Calculated properties

| Crystal | System | Method | Remark | Median relative energy of the remaining sites above the ground-state site [eV] |
|---|---|---|---|---|
| an extra O atom in amorphous Mo36Si18N46 | mean over cells | r2SCAN on a learned potential's geometries | a learned potential made the glass; too high, as those sites weren't relaxed in DFT | 2.93 |
| additional B atom in a-Ta36Si14N50 | mean of the per-cell values | r2SCAN on a learned potential's geometries | a learned potential made the glass; too high, as those sites weren't relaxed in DFT | 2.83 |
| additional He atom in a-Ti42Si8N50 | mean of the per-cell values | r2SCAN on a learned potential's geometries | a learned potential made the glass; too high, as those sites weren't relaxed in DFT | 1.83 |